When VMnBO₄ (Pnma) is calculated with r2SCAN+U, the modulus of rigidity (G) is 77 GPa and the elastic modulus (E) is 200 GPa.